Simulation summary

At the PET-MAD-S 1.6 (machine-learned potential) level, Zn substituting for In (4-fold site) in In3O4 in I41/amd (1 in 12) shows an energy of substitution of -0.32 eV.
At the rVV10 level, Zr at the Te position (Zr(Te)) (site 1 of 3) in monoclinic As₂Te₃ (1 of 18 replaced) (remark: doubtful) shows an energy of substitution of -0.02 eV.
According to r2SCAN+D3(BJ), Se at the S position (Se(S)) (3-fold site) in K₂SrZn₂S₄ in C2/m, No. 12 (1 of 24 replaced) (remark: doubtful: it includes the strain energy of another functional's geometry) has an energy of substitution of 0.25 eV.
At the PBEsol level, Si at the C position (Si(C)) in Ta₄ZnC₂P in P6̄m2, No. 187 (1 of 8 replaced) shows an energy of substitution of 3.23 eV.
According to r2SCAN+rVV10, Ni at the Pd position (Ni(Pd)) in Ba₈Pd₃Cu in R3̄m, No. 166 (1 of 6 replaced) has an energy of substitution of 1.59 eV.
According to optB88-vdW, As at the Se position (As(Se)) (site 3 of 3) in NbMoSe₃Te in P3̄m1, No. 164 (1 of 18 replaced) (remark: doubtful: it includes the strain energy of another functional's geometry) has an energy of substitution of 1.33 eV.
According to rVV10, Sn at the Bi position (Sn(Bi)) (site 4 of 4) in Bi₈Te₃ in C2/m, No. 12 (1 of 24 replaced) (remark: doubtful) has an energy of substitution of 0.36 eV.
At the r2SCAN level, Ag substituting for Ru in RuO2 in P42/mnm (1 in 8) shows an energy of substitution of 2.96 eV.
According to HSE06, Pd at the Pt position (Pd(Pt)) (next to 12 Pt) in Pt₇Cu in Fm3̄m, No. 225 (1 of 28 replaced) has an energy of substitution of 0.04 eV.
At the PET-OMat-S (machine-learned potential) level, Ag substituting for In in Zr3ZnIn2 in P4/mmm (1 in 18) shows an energy of substitution of 0.40 eV.
According to HSE06, Sn at the As position (Sn(As)) (site 2 of 6) in In₆GaPAs₆ in Cm, No. 8 (1 of 18 replaced) (remark: doubtful: it includes the strain energy of another functional's geometry) has an energy of substitution of 1.85 eV.
At the r2SCAN level, Ag at the Cu position (Ag(Cu)) (site 1 of 4) in Cu₁₀Sn₃ in P6₃/m, No. 176 (1 of 20 replaced) shows an energy of substitution of 0.13 eV.
At the BEEF-vdW level, La substituting for Ba in Ba2TiRuO6 in I4/mmm (1 in 6) (remark: doubtful: it includes the strain energy of another functional's geometry) shows an energy of substitution of -1.68 eV.
At the r2SCAN level, Sn at the Ga position (Sn(Ga)) in Co₂Ga₂Ge in P3̄m1, No. 164 (1 of 12 replaced) shows an energy of substitution of 0.63 eV.
According to r2SCAN+rVV10, Sn at the Bi position (Sn(Bi)) in AgBiF₄ in I4₁md, No. 109 (1 of 4 replaced) has an energy of substitution of 0.43 eV.
According to r2SCAN, Ag at the Au position (Ag(Au)) (site 4 of 4) in CaAu₄Al₈Si in P4mm, No. 99 (1 of 8 replaced) has an energy of substitution of 1.21 eV.
According to r2SCAN+SOC, Ge substituting for Al in Ti6Al2N in P-3m1 (1 in 6) has an energy of substitution of -0.53 eV.
According to BEEF-vdW, Br substituting for Te (site 3 of 6) in CdZn3STe3 in Pm (1 in 12) (remark: doubtful: it includes the strain energy of another functional's geometry) has an energy of substitution of 0.29 eV.
At the MACE-MPA-0 (machine-learned potential) level, Sn at the Ge position (Sn(Ge)) (4-fold site) in MnCo₄Ge₆ in I4̄2m, No. 121 (1 of 18 replaced) shows an energy of substitution of 0.58 eV.
At the PBEsol level, Sb at the Te position (Sb(Te)) (6-fold site) in La₂Te₃MoO₁₂ in Pnma, No. 62 (1 of 12 replaced) shows an energy of substitution of 0.44 eV.
At the r2SCAN level, Mo at the As position (Mo(As)) in BaPtAs₂O₈ in P3̄, No. 147 (1 of 6 replaced) shows an energy of substitution of -1.79 eV.
According to PBEsol, Ti at the Nb position (Ti(Nb)) in A15 Nb₃Sn in Pm3̄n, No. 223 (1 of 24 replaced) (remark: doubtful: the cells may differ in a second way, such as a distortion that only some of them made, so their differences needn't come from the stated change) has an energy of substitution of -0.15 eV.
At the PBEsol level, Pb at the Al position (Pb(Al)) in Ce₃AlC in R3̄m, No. 166 (1 of 7 replaced) shows an energy of substitution of -1.00 eV.
According to PET-OMat-S (machine-learned potential), Cu at the Ag position (Cu(Ag)) (site 2 of 2) in BaAg₂SnS₃Se in P1, No. 1 (1 of 8 replaced) has an energy of substitution of 0.01 eV.